With HSE06, we obtain for interstitial Hf in monoclinic HfO2 (space group P21/c) (net spin 1 μB at charge +3 and 0 μB at charge +2) (remark: such values missed their lab check) a full width at half maximum of the emission band at 0 K for electron capture at charge +3 of 0.42 eV. With RPBE ΔSCF on r2SCAN+rVV10 geometries, we obtain for a surface Ru atom (bonded to H, 6 Al and 4 Ru; level with the adsorbate-free surface's top heavy atom; one of 2 alike) beside reacted SiH4 (split into SiH2 (on Ru) and 2 × H (on Ru)) on clean RuAl(110) (coverage 1.00 × 10¹⁴ cm⁻²) (remark: its lab check passed, but had no case like this; other products may be lower) a Ru 3d5/2 binding energy shift relative to the substrate peak of -0.02 eV. Calculations on an ordered monolayer of the thiol C7H8S (R-SH → RS* + ½ H2, R = benzyl) on clean W(110) single-crystal surface (molecules packed at 3.54 per nm², 1 to a cell) with r2SCAN+rVV10 on rev-vdW-DF2 geometries (remark: this kind of calculation missed its lab check; such changes were mostly too negative) yield a work function difference (coated minus uncoated) of -1.77 eV. With HSE06, we obtain for a carbon divacancy (Vac_{C}–Vac_{C}) in 4H-SiC (4H polytype, charge -1, spin 1/2, on the quasi-cubic site of C and the quasi-cubic site of C, about C1 symmetry, nucleus: C with 4 Si at 1.87 to 1.89 Å, 4.83 Å from the atom with the most spin) an A_iso(¹³C) of 25.5 MHz, a dipolar part of the ¹³C hyperfine interaction, (A∥ − A_iso)/2 of 3.69 MHz, a spin density integrated over the atom's Voronoi cell of 0.042 electrons, a s-projected spin magnetization within the atom's PAW sphere of 0.004 electrons and an atomic p spin population ρp (PAW sphere) of 0.019 electrons. Calculations on the adsorbed Ti atom on suspended monolayer SnS with the puckered, black-phosphorus-like structure with rev-vdW-DF2 (remark: the same atoms are lower as another defect; one charge is never the lowest in HSE06 (negative U); such values missed their lab check) yield a donor level (+1/0) above Ev of 1.11 eV, a donor level (+1/0) below Ec of 0.40 eV and a position of the +1/0 defect transition level relative to E_vac of -3.69 eV. Calculations on the P21/c monoclinic phase of HfO2 with Eu dopants at 12.5% of cation sites and charge-neutralizing O vacancies at 3.12% of sites (fully relaxed, single Hf28Eu4O62 SQS) with r2SCAN+rVV10 yield an average Bader charge of Eu of 2.20 e, an average Bader charge of Hf of 2.71 e and an average Bader charge of O of -1.37 e. With r2SCAN with semicore states, we obtain for a Zn atom (bonded to 4 O at 1.96 to 2.04 Å) in amorphous In-Ga-Zn-O (In:Ga:Zn = 1:3:2) (defect-free, melt-quenched sample 7) (remark: such values missed their lab check; a learned potential made the glass) a nuclear quadrupole coupling constant C_Q of ⁶⁷Zn of 32.6 MHz. With LAK + Boltzmann transport with a constant relaxation time, we obtain for alpha-WP2 (r²SCAN geometry, b < c < a setting) (remark: the same calculation in r2SCAN missed its lab check on Hall coefficients for a constant mean free path; a component's sign depends on the scattering that is assumed; so anisotropic that a polycrystal's value can lie far from the mean) an ordinary Hall coefficient R0 in the weak-field limit at 295 K, averaged over directions (negative for electron-like carriers) of -6.30 ×10⁻¹⁰ m³/C.